gas-phase conversion of GeCl4 to GeCl3SiHCl2 via silylation by SiH2Cl2 with release of HCl by transition-state theory with Eckart tunneling on CCSD(T)//ωB97X-D3(BJ) (remark: not checked against measurements; its basis overbinds saddles with such heavy atoms, so the barrier is probably too low) → log10 of the high-pressure-limit rate constant (cm³ molecule⁻¹ s⁻¹) at 100 °C -50.4, log10 of the high-pressure-limit rate constant (cm³ molecule⁻¹ s⁻¹) at 200 °C -42.8, log10 of the high-pressure-limit rate constant (cm³ molecule⁻¹ s⁻¹) at 300 °C -37.7, log10 of the high-pressure-limit rate constant (cm³ molecule⁻¹ s⁻¹) at 400 °C -34.2
gas-phase reaction Lu(OH)3 → Lu(OH)2 + OH by ωB97M(2)//PBE0-D3(BJ) (remark: not checked against measurements) → ΔH_diss(298 K) of the bond 489.4 kJ/mol